Relaxed structures from a DFT study of SiH2Cl2 adsorbed on Si-terminated TaSi2(10-12) precovered with 6.5 I per nm²

They can include metastable forms and reference structures, such as a clean host or a free molecule. Learned potentials proposed many of the starting structures, and made any amorphous part.

A slab (Cl2H2I10Si61Ta27), relaxed in rev-vdW-DF2 with the first 45 atoms held:
102
Lattice="14.3049 0 0 -4.6427 10.6756 0 0 0 27.5" pbc="T T F"
Si 10.787 1.638 6
Si 6.519 2.264 6.038
Si -0.298 5.197 6
Si 9.74 5.822 6.038
Si 2.923 8.755 6
Si -1.344 9.381 6.038
Si 13.721 0.529 6.488
Si 2.636 4.087 6.488
Si 5.857 7.646 6.488
Ta 8.317 0.564 6.88
Si 4.068 1.101 6.86
Ta 11.538 4.123 6.88
Si 7.289 4.66 6.86
Ta 0.454 7.681 6.88
Si 10.509 8.218 6.86
Ta 0.257 3.004 7.31
Ta 3.478 6.563 7.31
Ta 6.698 10.121 7.31
Ta 1.67 0.107 7.74
Ta 4.891 3.665 7.74
Ta 8.112 7.224 7.74
Si 9.069 3.049 7.759
Si -2.015 6.607 7.759
Si 1.205 10.166 7.759
Si 12.182 1.921 8.132
Si 1.098 5.48 8.132
Si 4.319 9.038 8.132
Si 6.761 2.045 8.581
Si 2.493 2.671 8.62
Si 9.981 5.604 8.581
Si 5.714 6.229 8.62
Si -1.103 9.162 8.581
Si 8.935 9.788 8.62
Si 9.695 0.936 9.069
Si -1.389 4.494 9.069
Si 1.831 8.053 9.069
Si 0.042 1.508 9.442
Si 3.263 5.067 9.442
Si 6.483 8.625 9.442
Ta 4.291 0.971 9.461
Ta 7.512 4.53 9.461
Ta 10.733 8.088 9.461
Ta 10.536 3.411 9.891
Ta -0.548 6.97 9.891
Ta 2.672 10.528 9.891
Ta 11.955 0.528 10.276
Si 5.057 3.468 10.298
Ta 0.858 4.087 10.276
Si 8.264 6.998 10.323
Ta 4.096 7.644 10.296
Si -2.811 10.555 10.317
Si 8.195 2.318 10.684
Si 11.396 5.877 10.692
Si 0.32 9.422 10.685
Si 12.765 3.093 11.142
Si 1.706 6.612 11.143
Si 4.92 10.199 11.138
Si 2.571 2.4 11.171
Si 9.087 9.546 11.224
Si 5.892 6.039 11.292
Si 5.742 1.283 11.681
Si 8.899 4.903 11.721
Si -2.196 8.437 11.76
Ta 0.219 1.411 11.979
Ta 6.704 8.533 11.997
Ta 3.486 4.957 12.087
Si 10.394 1.886 12.206
Si -0.661 5.429 12.189
Si 2.543 9.003 12.166
Ta 3.316 0.196 12.439
Ta 6.527 3.782 12.371
Ta 9.735 7.349 12.407
Ta 7.956 0.839 12.811
Ta 11.151 4.391 12.815
Ta 0.089 7.943 12.813
Si 12.219 0.398 12.894
Si 4.147 2.585 12.922
Si 1.124 3.92 12.93
Si 4.379 7.603 12.942
Si -3.702 9.915 13.092
Si 7.404 6.299 13.294
Si 8.779 3.178 13.527
Si -2.25 6.674 13.51
Si 0.976 10.252 13.523
Si -1.132 2.956 13.731
Si 5.361 10.156 13.748
Si 2.195 6.699 13.761
I 4.879 4.199 14.724
I 9.612 8.688 15.067
I 2.833 0.827 15.23
I 6.853 0.538 15.53
I 10.102 4.026 15.529
I -0.945 7.542 15.527
I 7.044 6.463 15.891
I -0.652 2.563 16.2
I 5.898 10.196 16.233
I 2.706 6.734 16.297
H 2.508 3.46 17.096
Cl 5.097 3.371 18.389
Si 3.034 3.272 18.465
Cl 2.466 1.408 19.13
H 2.561 4.285 19.436

A slab (Cl2H2I10Si61Ta27), relaxed in rev-vdW-DF2 with the first 45 atoms held:
102
Lattice="14.3049 0 0 -4.6427 10.6756 0 0 0 27.5" pbc="T T F"
Si 10.787 1.638 6
Si 6.519 2.264 6.038
Si -0.298 5.197 6
Si 9.74 5.822 6.038
Si 2.923 8.755 6
Si -1.344 9.381 6.038
Si 13.721 0.529 6.488
Si 2.636 4.087 6.488
Si 5.857 7.646 6.488
Ta 8.317 0.564 6.88
Si 4.068 1.101 6.86
Ta 11.538 4.123 6.88
Si 7.289 4.66 6.86
Ta 0.454 7.681 6.88
Si 10.509 8.218 6.86
Ta 0.257 3.004 7.31
Ta 3.478 6.563 7.31
Ta 6.698 10.121 7.31
Ta 1.67 0.107 7.74
Ta 4.891 3.665 7.74
Ta 8.112 7.224 7.74
Si 9.069 3.049 7.759
Si -2.015 6.607 7.759
Si 1.205 10.166 7.759
Si 12.182 1.921 8.132
Si 1.098 5.48 8.132
Si 4.319 9.038 8.132
Si 6.761 2.045 8.581
Si 2.493 2.671 8.62
Si 9.981 5.604 8.581
Si 5.714 6.229 8.62
Si -1.103 9.162 8.581
Si 8.935 9.788 8.62
Si 9.695 0.936 9.069
Si -1.389 4.494 9.069
Si 1.831 8.053 9.069
Si 0.042 1.508 9.442
Si 3.263 5.067 9.442
Si 6.483 8.625 9.442
Ta 4.291 0.971 9.461
Ta 7.512 4.53 9.461
Ta 10.733 8.088 9.461
Ta 10.536 3.411 9.891
Ta -0.548 6.97 9.891
Ta 2.672 10.528 9.891
Ta 11.954 0.528 10.276
Si 5.057 3.467 10.298
Ta 0.858 4.087 10.276
Si 8.264 6.998 10.323
Ta 4.095 7.644 10.296
Si -2.811 10.555 10.317
Si 8.195 2.318 10.684
Si 11.396 5.877 10.692
Si 0.32 9.422 10.684
Si 12.765 3.093 11.142
Si 1.707 6.612 11.143
Si 4.92 10.199 11.138
Si 2.571 2.4 11.171
Si 9.087 9.546 11.224
Si 5.892 6.039 11.292
Si 5.742 1.283 11.681
Si 8.899 4.903 11.721
Si -2.196 8.437 11.76
Ta 0.219 1.411 11.979
Ta 6.704 8.533 11.997
Ta 3.486 4.957 12.087
Si 10.394 1.886 12.206
Si -0.661 5.429 12.189
Si 2.543 9.003 12.166
Ta 3.316 0.196 12.438
Ta 6.527 3.782 12.371
Ta 9.735 7.349 12.407
Ta 7.956 0.839 12.811
Ta 11.151 4.391 12.815
Ta 0.089 7.943 12.813
Si 12.219 0.397 12.894
Si 4.147 2.585 12.922
Si 1.123 3.92 12.93
Si 4.379 7.603 12.942
Si -3.702 9.915 13.092
Si 7.404 6.299 13.294
Si 8.779 3.178 13.527
Si -2.25 6.674 13.51
Si 0.976 10.251 13.523
Si -1.132 2.956 13.731
Si 5.361 10.156 13.748
Si 2.194 6.698 13.761
I 4.879 4.199 14.725
I 9.612 8.688 15.067
I 2.834 0.826 15.23
I 6.853 0.538 15.53
I 10.102 4.026 15.529
I -0.945 7.542 15.527
I 7.044 6.463 15.891
I -0.653 2.562 16.2
I 5.898 10.196 16.233
I 2.706 6.734 16.297
H 2.509 3.453 17.088
Cl 5.087 3.424 18.406
Si 3.027 3.276 18.462
Cl 2.5 1.397 19.119
H 2.519 4.276 19.43

A slab (Cl2H2I10Si61Ta27), relaxed in rev-vdW-DF2 with the first 45 atoms held:
102
Lattice="14.3049 0 0 -4.6427 10.6756 0 0 0 27.5" pbc="T T F"
Si 10.787 1.638 6
Si 6.519 2.264 6.038
Si -0.298 5.197 6
Si 9.74 5.822 6.038
Si 2.923 8.755 6
Si -1.344 9.381 6.038
Si 13.721 0.529 6.488
Si 2.636 4.087 6.488
Si 5.857 7.646 6.488
Ta 8.317 0.564 6.88
Si 4.068 1.101 6.86
Ta 11.538 4.123 6.88
Si 7.289 4.66 6.86
Ta 0.454 7.681 6.88
Si 10.509 8.218 6.86
Ta 0.257 3.004 7.31
Ta 3.478 6.563 7.31
Ta 6.698 10.121 7.31
Ta 1.67 0.107 7.74
Ta 4.891 3.665 7.74
Ta 8.112 7.224 7.74
Si 9.069 3.049 7.759
Si -2.015 6.607 7.759
Si 1.205 10.166 7.759
Si 12.182 1.921 8.132
Si 1.098 5.48 8.132
Si 4.319 9.038 8.132
Si 6.761 2.045 8.581
Si 2.493 2.671 8.62
Si 9.981 5.604 8.581
Si 5.714 6.229 8.62
Si -1.103 9.162 8.581
Si 8.935 9.788 8.62
Si 9.695 0.936 9.069
Si -1.389 4.494 9.069
Si 1.831 8.053 9.069
Si 0.042 1.508 9.442
Si 3.263 5.067 9.442
Si 6.483 8.625 9.442
Ta 4.291 0.971 9.461
Ta 7.512 4.53 9.461
Ta 10.733 8.088 9.461
Ta 10.536 3.411 9.891
Ta -0.548 6.97 9.891
Ta 2.672 10.528 9.891
Ta 11.955 0.528 10.276
Si 5.057 3.468 10.298
Ta 0.858 4.087 10.276
Si 8.263 6.998 10.323
Ta 4.096 7.644 10.296
Si -2.81 10.555 10.319
Si 8.195 2.318 10.684
Si 11.396 5.877 10.692
Si 0.319 9.423 10.685
Si 12.765 3.093 11.142
Si 1.707 6.612 11.143
Si 4.92 10.199 11.137
Si 2.57 2.4 11.173
Si 9.087 9.546 11.224
Si 5.892 6.039 11.292
Si 5.743 1.282 11.68
Si 8.899 4.903 11.72
Si -2.196 8.437 11.761
Ta 0.219 1.41 11.979
Ta 6.704 8.533 11.997
Ta 3.486 4.958 12.086
Si 10.394 1.886 12.206
Si -0.661 5.428 12.189
Si 2.543 9.002 12.166
Ta 3.316 0.196 12.443
Ta 6.526 3.781 12.37
Ta 9.735 7.348 12.407
Ta 7.956 0.838 12.811
Ta 11.151 4.39 12.815
Ta 0.09 7.942 12.812
Si 12.219 0.398 12.894
Si 4.149 2.585 12.92
Si 1.125 3.921 12.93
Si 4.38 7.603 12.941
Si -3.704 9.914 13.093
Si 7.403 6.298 13.294
Si 8.778 3.178 13.527
Si -2.249 6.673 13.509
Si 0.976 10.251 13.523
Si -1.128 2.961 13.731
Si 5.363 10.159 13.748
Si 2.201 6.707 13.766
I 4.878 4.194 14.726
I 9.611 8.682 15.067
I 2.828 0.811 15.245
I 6.856 0.536 15.528
I 10.1 4.027 15.528
I -0.94 7.53 15.527
I 7.038 6.466 15.889
I -0.649 2.597 16.207
I 5.903 10.204 16.231
I 2.706 6.736 16.289
H 2.553 3.542 17.086
Si 3.064 3.118 18.406
Cl 5.129 3.215 18.361
H 2.679 1.736 18.782
Cl 2.349 4.412 19.833

A slab (Cl2H2I10Si61Ta27), relaxed in rev-vdW-DF2 with the first 45 atoms held:
102
Lattice="14.3049 0 0 -4.6427 10.6756 0 0 0 27.5" pbc="T T F"
Si 10.787 1.638 6
Si 6.519 2.264 6.038
Si -0.298 5.197 6
Si 9.74 5.822 6.038
Si 2.923 8.755 6
Si -1.344 9.381 6.038
Si 13.721 0.529 6.488
Si 2.636 4.087 6.488
Si 5.857 7.646 6.488
Ta 8.317 0.564 6.88
Si 4.068 1.101 6.86
Ta 11.538 4.123 6.88
Si 7.289 4.66 6.86
Ta 0.454 7.681 6.88
Si 10.509 8.218 6.86
Ta 0.257 3.004 7.31
Ta 3.478 6.563 7.31
Ta 6.698 10.121 7.31
Ta 1.67 0.107 7.74
Ta 4.891 3.665 7.74
Ta 8.112 7.224 7.74
Si 9.069 3.049 7.759
Si -2.015 6.607 7.759
Si 1.205 10.166 7.759
Si 12.182 1.921 8.132
Si 1.098 5.48 8.132
Si 4.319 9.038 8.132
Si 6.761 2.045 8.581
Si 2.493 2.671 8.62
Si 9.981 5.604 8.581
Si 5.714 6.229 8.62
Si -1.103 9.162 8.581
Si 8.935 9.788 8.62
Si 9.695 0.936 9.069
Si -1.389 4.494 9.069
Si 1.831 8.053 9.069
Si 0.042 1.508 9.442
Si 3.263 5.067 9.442
Si 6.483 8.625 9.442
Ta 4.291 0.971 9.461
Ta 7.512 4.53 9.461
Ta 10.733 8.088 9.461
Ta 10.536 3.411 9.891
Ta -0.548 6.97 9.891
Ta 2.672 10.528 9.891
Ta 11.955 0.528 10.275
Si 5.057 3.468 10.298
Ta 0.858 4.087 10.276
Si 8.263 6.998 10.323
Ta 4.096 7.644 10.296
Si -2.81 10.555 10.319
Si 8.195 2.318 10.684
Si 11.396 5.877 10.692
Si 0.319 9.423 10.685
Si 12.765 3.093 11.142
Si 1.706 6.612 11.143
Si 4.92 10.199 11.137
Si 2.57 2.4 11.173
Si 9.087 9.546 11.224
Si 5.892 6.039 11.292
Si 5.742 1.282 11.68
Si 8.899 4.903 11.72
Si -2.197 8.437 11.761
Ta 0.219 1.41 11.979
Ta 6.704 8.533 11.997
Ta 3.486 4.958 12.086
Si 10.394 1.886 12.206
Si -0.661 5.428 12.189
Si 2.543 9.002 12.166
Ta 3.315 0.196 12.443
Ta 6.526 3.781 12.37
Ta 9.735 7.348 12.407
Ta 7.956 0.838 12.811
Ta 11.151 4.39 12.815
Ta 0.09 7.942 12.812
Si 12.219 0.397 12.894
Si 4.149 2.585 12.92
Si 1.125 3.921 12.931
Si 4.381 7.603 12.939
Si -3.704 9.914 13.094
Si 7.403 6.298 13.295
Si 8.778 3.178 13.526
Si -2.249 6.673 13.509
Si 0.976 10.252 13.523
Si -1.131 2.958 13.73
Si 5.361 10.158 13.748
Si 2.202 6.71 13.766
I 4.876 4.193 14.727
I 9.611 8.681 15.067
I 2.829 0.807 15.246
I 6.855 0.539 15.528
I 10.098 4.029 15.528
I -0.939 7.528 15.527
I 7.037 6.465 15.889
I -0.662 2.58 16.206
I 5.899 10.2 16.232
I 2.713 6.754 16.287
H 2.496 3.569 17.04
Si 2.969 3.129 18.369
Cl 5.036 3.202 18.374
H 2.559 1.75 18.726
Cl 2.235 4.422 19.788

A slab (Cl2H2I10Si61Ta27), relaxed in rev-vdW-DF2 with the first 45 atoms held:
102
Lattice="14.3049 0 0 -4.6427 10.6756 0 0 0 27.5" pbc="T T F"
Si 10.787 1.638 6
Si 6.519 2.264 6.038
Si -0.298 5.197 6
Si 9.74 5.822 6.038
Si 2.923 8.755 6
Si -1.344 9.381 6.038
Si 13.721 0.529 6.488
Si 2.636 4.087 6.488
Si 5.857 7.646 6.488
Ta 8.317 0.564 6.88
Si 4.068 1.101 6.86
Ta 11.538 4.123 6.88
Si 7.289 4.66 6.86
Ta 0.454 7.681 6.88
Si 10.509 8.218 6.86
Ta 0.257 3.004 7.31
Ta 3.478 6.563 7.31
Ta 6.698 10.121 7.31
Ta 1.67 0.107 7.74
Ta 4.891 3.665 7.74
Ta 8.112 7.224 7.74
Si 9.069 3.049 7.759
Si -2.015 6.607 7.759
Si 1.205 10.166 7.759
Si 12.182 1.921 8.132
Si 1.098 5.48 8.132
Si 4.319 9.038 8.132
Si 6.761 2.045 8.581
Si 2.493 2.671 8.62
Si 9.981 5.604 8.581
Si 5.714 6.229 8.62
Si -1.103 9.162 8.581
Si 8.935 9.788 8.62
Si 9.695 0.936 9.069
Si -1.389 4.494 9.069
Si 1.831 8.053 9.069
Si 0.042 1.508 9.442
Si 3.263 5.067 9.442
Si 6.483 8.625 9.442
Ta 4.291 0.971 9.461
Ta 7.512 4.53 9.461
Ta 10.733 8.088 9.461
Ta 10.536 3.411 9.891
Ta -0.548 6.97 9.891
Ta 2.672 10.528 9.891
Ta 11.954 0.528 10.276
Si 5.058 3.468 10.299
Ta 0.858 4.088 10.276
Si 8.263 6.998 10.322
Ta 4.096 7.644 10.298
Si -2.811 10.556 10.317
Si 8.196 2.317 10.684
Si 11.397 5.876 10.691
Si 0.319 9.423 10.684
Si 12.764 3.093 11.142
Si 1.707 6.614 11.145
Si 4.919 10.198 11.139
Si 2.572 2.4 11.17
Si 9.086 9.547 11.223
Si 5.891 6.039 11.295
Si 5.742 1.284 11.682
Si 8.9 4.902 11.719
Si -2.197 8.438 11.758
Ta 0.22 1.413 11.98
Ta 6.703 8.533 11.998
Ta 3.487 4.957 12.084
Si 10.395 1.887 12.207
Si -0.663 5.429 12.19
Si 2.541 9.003 12.166
Ta 3.315 0.199 12.439
Ta 6.529 3.781 12.372
Ta 9.735 7.349 12.404
Ta 7.956 0.838 12.814
Ta 11.152 4.392 12.814
Ta 0.087 7.943 12.81
Si 12.221 0.401 12.894
Si 4.148 2.589 12.922
Si 1.126 3.923 12.928
Si 4.371 7.601 12.948
Si -3.702 9.916 13.089
Si 7.403 6.298 13.293
Si 8.781 3.179 13.529
Si -2.252 6.676 13.508
Si 0.973 10.249 13.523
Si -1.128 2.963 13.732
Si 5.366 10.16 13.747
Si 2.179 6.677 13.769
I 4.896 4.182 14.738
I 9.603 8.687 15.053
I 2.824 0.864 15.229
I 6.864 0.51 15.535
I 10.101 4.042 15.53
I -0.965 7.561 15.519
I 7.035 6.485 15.892
I -0.628 2.624 16.207
I 5.918 10.223 16.236
I 2.625 6.586 16.3
H -3.817 10.336 17.886
Cl 10.617 7.537 18.614
Cl -1.156 9.743 18.862
Si -3.199 9.51 18.952
H -3.65 9.87 20.316

A slab (Cl2H2I10Si61Ta27), relaxed in rev-vdW-DF2 with the first 45 atoms held:
102
Lattice="14.3049 0 0 -4.6427 10.6756 0 0 0 27.5" pbc="T T F"
Si 10.787 1.638 6
Si 6.519 2.264 6.038
Si -0.298 5.197 6
Si 9.74 5.822 6.038
Si 2.923 8.755 6
Si -1.344 9.381 6.038
Si 13.721 0.529 6.488
Si 2.636 4.087 6.488
Si 5.857 7.646 6.488
Ta 8.317 0.564 6.88
Si 4.068 1.101 6.86
Ta 11.538 4.123 6.88
Si 7.289 4.66 6.86
Ta 0.454 7.681 6.88
Si 10.509 8.218 6.86
Ta 0.257 3.004 7.31
Ta 3.478 6.563 7.31
Ta 6.698 10.121 7.31
Ta 1.67 0.107 7.74
Ta 4.891 3.665 7.74
Ta 8.112 7.224 7.74
Si 9.069 3.049 7.759
Si -2.015 6.607 7.759
Si 1.205 10.166 7.759
Si 12.182 1.921 8.132
Si 1.098 5.48 8.132
Si 4.319 9.038 8.132
Si 6.761 2.045 8.581
Si 2.493 2.671 8.62
Si 9.982 5.604 8.581
Si 5.714 6.229 8.62
Si -1.103 9.162 8.581
Si 8.935 9.788 8.62
Si 9.695 0.936 9.069
Si -1.389 4.494 9.069
Si 1.831 8.053 9.069
Si 0.042 1.508 9.442
Si 3.263 5.067 9.442
Si 6.483 8.625 9.442
Ta 4.291 0.971 9.461
Ta 7.512 4.53 9.461
Ta 10.733 8.088 9.461
Ta 10.536 3.411 9.891
Ta -0.548 6.97 9.891
Ta 2.672 10.528 9.891
Ta 11.954 0.525 10.274
Si 5.061 3.459 10.309
Ta 0.865 4.089 10.282
Si 8.265 6.999 10.323
Ta 4.094 7.637 10.282
Si -2.801 10.566 10.323
Si 8.184 2.316 10.691
Si 11.394 5.876 10.694
Si 0.316 9.429 10.689
Si 12.769 3.092 11.142
Si 1.696 6.63 11.137
Si 4.916 10.189 11.137
Si 2.605 2.409 11.191
Si 9.093 9.55 11.232
Si 5.876 6.021 11.312
Si 5.699 1.316 11.735
Si 8.889 4.899 11.74
Si -2.199 8.451 11.769
Ta 0.231 1.417 11.978
Ta 3.474 4.953 12.002
Ta 6.706 8.527 11.992
Si 10.4 1.877 12.2
Si -0.667 5.422 12.184
Si 2.55 8.986 12.166
Ta 6.521 3.772 12.415
Ta 9.735 7.346 12.409
Ta 3.319 0.218 12.463
Ta 7.96 0.811 12.815
Ta 11.155 4.386 12.816
Ta 0.088 7.934 12.804
Si 12.231 0.397 12.889
Si 1.136 3.926 12.93
Si 4.379 7.525 12.926
Si 4.134 2.683 13.059
Si -3.696 9.928 13.111
Si 7.378 6.299 13.313
Si 8.792 3.151 13.53
Si -2.247 6.677 13.505
Si 0.982 10.229 13.524
Si -1.132 2.949 13.737
Si 2.146 6.579 13.731
Si 5.389 10.159 13.739
I 5.329 3.66 15.082
I 9.605 8.677 15.062
I 2.838 0.686 15.27
I 6.973 0.29 15.545
I 10.077 4.065 15.529
I -0.934 7.515 15.526
I 6.95 6.556 15.855
I -0.627 2.59 16.206
I 2.686 6.466 16.231
I 5.977 10.297 16.221
H 2.626 3.253 16.995
Si 2.769 3.279 18.465
Cl 4.716 3.802 18.912
H 1.86 4.227 19.15
Cl 2.392 1.381 19.176

A slab (I10Si60Ta27), relaxed in rev-vdW-DF2 with the first 45 atoms held:
97
Lattice="14.3049 0 0 -4.6427 10.6756 0 0 0 27.5" pbc="T T F"
Si 10.787 1.638 6
Si 6.519 2.264 6.038
Si -0.298 5.197 6
Si 9.74 5.822 6.038
Si 2.923 8.755 6
Si -1.344 9.381 6.038
Si 13.721 0.529 6.488
Si 2.636 4.087 6.488
Si 5.857 7.646 6.488
Ta 8.317 0.564 6.88
Si 4.068 1.101 6.86
Ta 11.538 4.123 6.88
Si 7.289 4.66 6.86
Ta 0.454 7.681 6.88
Si 10.509 8.218 6.86
Ta 0.257 3.004 7.31
Ta 3.478 6.563 7.31
Ta 6.698 10.121 7.31
Ta 1.67 0.107 7.74
Ta 4.891 3.665 7.74
Ta 8.112 7.224 7.74
Si 9.069 3.049 7.759
Si -2.015 6.607 7.759
Si 1.205 10.166 7.759
Si 12.182 1.921 8.132
Si 1.098 5.48 8.132
Si 4.319 9.038 8.132
Si 6.761 2.045 8.581
Si 2.493 2.671 8.62
Si 9.981 5.604 8.581
Si 5.714 6.229 8.62
Si -1.103 9.162 8.581
Si 8.935 9.788 8.62
Si 9.695 0.936 9.069
Si -1.389 4.494 9.069
Si 1.831 8.053 9.069
Si 0.042 1.508 9.442
Si 3.263 5.067 9.442
Si 6.483 8.625 9.442
Ta 4.291 0.971 9.461
Ta 7.512 4.53 9.461
Ta 10.733 8.088 9.461
Ta 10.536 3.411 9.891
Ta -0.548 6.97 9.891
Ta 2.672 10.528 9.891
Ta 11.954 0.528 10.276
Si 5.057 3.467 10.298
Ta 0.858 4.088 10.275
Si 8.263 6.998 10.322
Ta 4.096 7.643 10.298
Si -2.811 10.556 10.318
Si 8.195 2.318 10.683
Si 11.396 5.877 10.691
Si 0.319 9.423 10.685
Si 12.765 3.093 11.141
Si 1.707 6.613 11.144
Si 4.919 10.198 11.138
Si 2.572 2.399 11.17
Si 9.086 9.547 11.225
Si 5.891 6.039 11.296
Si 5.741 1.284 11.681
Si 8.9 4.902 11.719
Si -2.197 8.438 11.759
Ta 0.219 1.412 11.98
Ta 6.704 8.533 11.997
Ta 3.487 4.957 12.085
Si 10.395 1.885 12.206
Si -0.661 5.427 12.191
Si 2.542 9.003 12.165
Ta 3.315 0.198 12.441
Ta 6.528 3.78 12.371
Ta 9.734 7.349 12.406
Ta 7.956 0.838 12.811
Ta 11.152 4.391 12.814
Ta 0.088 7.942 12.811
Si 12.22 0.399 12.895
Si 4.147 2.587 12.922
Si 1.127 3.92 12.926
Si 4.372 7.602 12.947
Si -3.702 9.915 13.093
Si 7.404 6.298 13.293
Si 8.78 3.178 13.526
Si -2.252 6.676 13.507
Si 0.973 10.25 13.521
Si -1.124 2.969 13.733
Si 5.362 10.156 13.745
Si 2.182 6.679 13.767
I 4.891 4.184 14.734
I 9.608 8.689 15.066
I 2.823 0.861 15.233
I 6.867 0.514 15.531
I 10.101 4.031 15.527
I -0.958 7.553 15.523
I 7.033 6.48 15.89
I -0.63 2.625 16.2
I 5.912 10.219 16.231
I 2.636 6.593 16.298
